Crystal	Space group	Method	Polycrystalline shear wave velocity [km/s]	Debye temperature Θ_D from the average sound velocity [K]
tetragonal Cd₄TeSe₂S	P-42m	Stillinger-Weber (force field)	2.291	248.5
ZrTi2N3	Immm	PET-OMAD-S (machine-learned potential)	4.743	725.0
monoclinic Ca₄SnPbO₈	P2/m	r2SCAN+rVV10	3.468	486.0
orthorhombic Zn₃CdTe₂Se₂	Fmm2	Stillinger-Weber (force field)	2.267	252.1